First-principles data

Formula & Functional & Interatomic distance R(Ta-S) of the newly created bond in the first product [angstrom] & MBO(Ta–S) for the new bond in the first product & Hirshfeld atomic charge of tantalum in product 1 [e] & new H–Cl bond length in the second product [angstrom] & Mayer bond order (MBO) of the newly formed H–Cl bond in the second product \\
\hline
homogeneous gas-phase protolytic reaction between Ta(CH₃)₃Cl₂ and CH₃SH producing Ta(CH₃S)(CH₃)₃Cl and HCl & ωB97X-D3(BJ) & 2.37 & 1.20 & 0.64 & 1.28 & 0.99 \\